DFT results

With r2SCAN ΔSCF, we obtain for Sn on Ge's site next to interstitial F in diamond-cubic Ge (Fd-3m) (at the measured lattice, charge -1, atom: Sn with 1 F at 2.33 Å and 4 Ge at 2.58 to 2.62 Å, part of the defect) (remark: such values missed their lab check, which had only other elements; one k-point can split like atoms by about 0.3 eV) a Sn 3d core-level shift with respect to Sn_Ge in the 0 charge state of -0.33 eV, an initial-state contribution to the Sn 3d core-level shift relative to substitutional Sn on the Ge site in charge state 0 of -0.39 eV and a Sn 3d XPS shift due to final-state effects (referenced to tin substituting for germanium in the 0 charge state) of 0.06 eV.
Calculations on lanthanum- and aluminum-doped Pca2_1 Hf0.5Zr0.5O2 with the two dopants on 6.25% and 6.25% of the cation sites respectively and 3.12% of the O sites vacant for charge compensation (unstressed, one Hf14Zr14La2Al2O62 special quasi-random structure, single-domain, long axis labelled 1, positive 3 along the polarization relative to the fluorite parent phase) with r2SCAN+rVV10 (remark: not checked against measurements; the polar phase is strongly distorted) yield a piezoelectric coefficient e33 of -1.52 C m⁻², a piezoelectric coefficient e31 of -0.19 C m⁻², a piezoelectric coefficient e32 of -1.90 C m⁻², a piezoelectric coefficient e15 of -0.06 C m⁻² and a piezoelectric coefficient e24 of 0.93 C m⁻².
Calculations on (cyclopentadienyl)tris(dimethylamido)hafnium adsorbed on a full inhibitor layer of HCOOH (bound by HCOOH + OH* → CHO2* + H2O; 6.7 per nm²), less one molecule per cell, on a-HfO2 with a surface OH coverage of 6.7 per nm² (A = 1.19 nm², P = 10 Pa) with transition-state theory on rev-vdW-DF2//r2SCAN+rVV10 (remark: not checked against measurements; one patch of a glass that a learned potential made; with estimated vibrations) yield a log10 θ_eq of the intact molecule at 250 °C, neglecting reactions of -8.0.
Calculations on a rhenium atom occupying a magnesium lattice site in magnesium monoxide (MgO) (Fm-3m) with HSE06 (remark: the carriers may be the host's own; a charge may not be stable) yield a max. stable charge state q of 4 e.
Calculations on antisite disorder in copper dialuminide (CuAl2) (I4/mcm) (S_LRO = 0.74, versus 1 for the ordered crystal and 0 for random site occupancy, static ions, orientational average) with PBEsol + Kubo-Greenwood (remark: not checked against measurements) yield a ρ_0 of 15.3 μΩ-cm.
Calculations on the gas-phase dissociative electron attachment e⁻ + ZnMe(OiPr) → ZnMe⁻ + OiPr with r2SCAN-D4//ωB97X-D3(BJ) (remark: not checked against measurements) yield an E_th (thermochemical, 0 K) of 2.92 eV.
Calculations on the band of the rock of SiH3 bonded to Si (2 modes per cell) at the reacting site after the step Si2H6(g) → SiH3* + SiH3* (at neighbouring atoms of two dimers in one row (bare Si and bare Ge)) on Si(001)-(2×1):H surface (termination intact outside the sites involved) (simulation cell of 2.4 nm²) with r2SCAN+rVV10 (remark: not checked against measurements; this method's intensities are noisy on Si and Ge, and weak ones by twofold or more; the product may have lower forms) yield an out-of-plane IR intensity per cell of 2.1 km/mol.
With RPBE//r2SCAN+rVV10, we obtain for the reaction HBr(g) → HBr(surface, split or whole) on w-ZnO(10-10) (wurtzite) following HBr adsorption on the clean surface to θ = 0.7 nm⁻² (cell area 1.34 nm²) (remark: not checked against measurements) a mean energy change of the reaction on going from zero to this coverage of -1.82 eV.
Calculations on 2H-MoSe2 (P63/mmc) with Nb on 4.17% of the Mo sites (6.7×10²⁰ cm⁻³) (bulk layered crystal, periodic array of neutral dopants, at the undoped r2SCAN+rVV10 lattice) with r2SCAN on r2SCAN+rVV10 geometries (remark: not checked against measurements) yield a Δ(E_V − E_F) due to SOC for the undoped host with rigid bands at the same hole concentration p of 0.000 eV.
With LDA, we obtain for a 5-layer stack of WSe2 in AbA BcB CaC AbA CaC stacking (atomic planes listed from the bottom, A/B/C for anions and a/b/c for cations) (remark: not checked against measurements) an interlayer distance between the facing atomic planes of layers 1 and 2 from the bottom of 3.079 Å, an interlayer distance between the facing atomic planes of layers 2 and 3 from the bottom of 3.085 Å, an interlayer distance between the facing atomic planes of layers 3 and 4 from the bottom of 3.085 Å and an interlayer distance between the facing atomic planes of layers 4 and 5 from the bottom of 3.078 Å.
With r2SCAN+rVV10, we obtain for In-doped wurtzite AlN with In on 50% of cation sites (stress-free, single Al24In24N48 special quasirandom structure, collective polarization reversal through the hexagonal-BN-like intermediate) a V/N_cation at the transition state of 24.47 Å^3, a transition-state c/a ratio of 1.317 and a calculated VBM–CBM gap (at the transition state) of 1.41 eV.
Calculations on Al on Ta's site in TiTaN2 (I41/amd) (an ordered alloy) with RPBE on r2SCAN geometries (remark: not checked against measurements) yield a solution energy of Al relative to bulk Al and bulk Ta of -0.03 eV.
With transition-state theory on r2SCAN+rVV10, we obtain for the reaction Et* → CH2=CH2* + H* (ligand's decomposition on a metal; following C2H6 → Et* + H) on clean (111) surface of Cu (surface supercell of 0.88 nm²) a lg(k/s⁻¹) at 100 °C of 4.7, a lg(k/s⁻¹) at 200 °C of 6.4, a lg(k/s⁻¹) at 300 °C of 7.5 and a lg(k/s⁻¹) at 400 °C of 8.3.
Calculations on the oxygen monovacancy in the near-interface region of nitrogen-incorporated SiO2 on the 4H-SiC polar faces (4.6 Å into the amorphous SiO2 film, measured from interface 1 (Si-polar (0001) surface of 4H-SiC in contact with nitrided SiO2), site with 2-fold coordination to Si) with HISS (remark: one site in one model; a metastable level in HSE06; the same calculation in HSE06 missed its lab check) yield an E_t − E_v (+2/+1), 4H-SiC of 0.75 eV.
Calculations on the ligand redistribution TaI5(g) + Al(C2H5)3(g) → Ta(C2H5)I4(g) + Al(C2H5)2I(g) with PBE0-D3(BJ)//ωB97X-D3(BJ) (remark: not checked against measurements) yield a H(products) − H(reactants) at 298 K of -49.1 kJ mol⁻¹.
Calculations on Al0.75Sc0.25N, layered hexagonal, buckling suppressed by constraint, B dopant on 12.5% of cation sites (zero stress, one Al30Sc12B6N48 special quasirandom structure (SQS)) with PBEsol (remark: not checked against measurements) yield an a-axis lattice constant of 3.307 Å and a c-axis lattice parameter of 4.385 Å.